formula  space group  case  method  remark  result
hydroxylated monoclinic HfO2(-111), with 2.3 terminal OH and 2.3 bridging OH per nm²  -  N atom (in C6H18N3Zr; bonded to 2 C and Zr, and to Hf of the surface; one of 2 alike) of the adsorbed product of the step O-H* + Zr(NMe2)4 → O-Zr(NMe2)3* + HNMe2, coverage 0.76 per nm²  PBEsol ΔSCF on r²SCAN+rVV10 geometries  its lab check passed, but had no case like this; the product may have lower forms  core-level N 1s binding energy (from the vacuum level of the adsorbate-free surface, calibrated to one measured line) 403.18 eV
isolated Nb atom adsorbed on the bare Ta termination of θ-TaN(0001)  -  -  r²SCAN+rVV10  this method missed its lab check on metal adatoms; the program warned about an electronic state; the slab's magnetism may be an artefact  adsorption energy from the free atom (negative if bound) -6.136 eV
monoclinic ZrO2  P21/c  Cr on Zr's site  r²SCAN with HSE06 band edges  this method missed its lab check on levels  zero phonon line (electron capture at charge 0) 3.29 eV; relaxation energy (electron capture at charge 0) 1.08 eV; mean phonon energy (electron capture at charge 0) 73 meV; lower bound on the Huang Rhys factor (electron capture at charge 0) 14.7; classical barrier to nonradiative capture (electron capture at charge 0) 1.13 eV; emission width at 300 K (electron capture at charge 0) 0.70 eV
unsupported 5-cation-layer Hf0.5Zr0.5O2 (-111) slab cleaved from the monoclinic P21/c phase  -  alternating Hf/Zr layers, 4 substitution(s) of 2 F for one O per 44 Å² cell on each side  r²SCAN+rVV10  not checked against measurements  spacing between cation layers 1 and 2 (counted from the face with the higher vacuum level) 3.273 Å; spacing between cation layers 2 and 3 (counted from the face with the higher vacuum level) 3.150 Å; spacing between cation layers 3 and 4 (counted from the face with the higher vacuum level) 3.149 Å; spacing between cation layers 4 and 5 (counted from the face with the higher vacuum level) 3.319 Å
a-In–Ga–Zn–O with cation ratio In:Ga:Zn = 2:1:2  -  Zn atom (with a share of the trapped electrons; neighbours O at 2.01, 2.14 and 2.16 Å; nearest metal In at 2.66 Å; 2.72 Å from the defect) at interstitial H (charge -1; as a hydroxyl; nearest metals Zn at 2.5 Å, In at 2.6 Å, Ga at 2.6 Å, Zn at 2.6 Å and Zn at 2.7 Å)  r2SCAN  not checked against measurements; a learned potential made the glass; it may ionize in a larger cell; metals trap two of the electrons, and in HSE06 such forms are almost never as stable as charge +1; without the cell's charged background, about 0.2 eV higher per unit of positive charge; with the core hole its sign may differ  initial-state Zn 1s binding-energy shift (relative to its element's mean in the defect-free film) 0.94 eV; initial-state Zn 1s binding-energy shift (relative to the same atom without the defect) 1.06 eV
amorphous-phase InGaZnO4  -  Zn atom (bonded to 4 O at 1.95 to 2.02 Å), defect-free, melt-quenched sample 3  LAK on r²SCAN geometries  such values missed their lab check; a learned potential made the glass  quadrupole coupling C_Q of ⁶⁷Zn -15.1 MHz
(101) surface of α-cristobalite SiO2 with a single-silanol density of 4.9 nm⁻²  -  ordered monolayer of the silanetriol C10H7F17O3Si (O-H* + R-Si(OH)3 → O-Si(OH)2R* + H2O, R = 1H,1H,2H,2H-perfluorodecyl), areal density 2.45 nm⁻², 1-molecule supercell  r²SCAN+rVV10 on rev-vdW-DF2 geometries  this kind of calculation missed its lab check; such changes were mostly too negative; the silanes aren't cross-linked  change in work function on coating (the step in the vacuum level, with no band bending) 0.90 eV
Si (silicon)  -  S–B defect pair (S_Si–B_Si), charge 0, spin 1/2, about C3v symmetry, nucleus: Si with 4 Si at 2.35 to 2.36 Å, 3.41 Å from the atom with the most spin, mean of 3 alike  DD-PBE0 on HSE06 geometries  probably depends on the cell's size  net spin on the atom (in its Voronoi cell) 0.020 electrons
gas-phase dissociative ionization e⁻ + Ag(PMe3) → Ag + PMe3⁺ + 2 e⁻  -  -  PBE0-D3(BJ)//ωB97X-D3(BJ)  not checked against measurements  thermochemical threshold energy at 0 K 8.11 eV
SiHI2 adsorbed on Si-terminated CoSi2(111) precovered with 4.0 (Cp) per nm²  -  supercell area of 1.49 nm²  r²SCAN+rVV10//rev-vdW-DF2  the same calculation in rev-vdW-DF2 missed its lab check on clean surfaces; the layer rearranges into a higher form than its reference, and a lower one may exist  formation energy (against HI(g), SiH4(g) and H2(g)) -1.23 eV
second transition state in the aqueous cleavage of the Si-N bond of Si(SiH3)(NH2)2-NHSiH3 (a cluster model of silicon-rich nitride) by HF  -  3 further explicit waters, etchant at 1 mol/L, associative path; at this point: 2 H transfers  B3LYP-D4/C-PCM  -  Si-N distance (bond to the leaving group) 1.718 Å; magnitude of the imaginary frequency 865 cm-1
a single Ni adatom on bare NiAl(110)  -  -  RPBE  the same calculation in r2SCAN+rVV10 missed its lab check on metal adatoms  adsorption energy from the free atom (negative if bound) -3.236 eV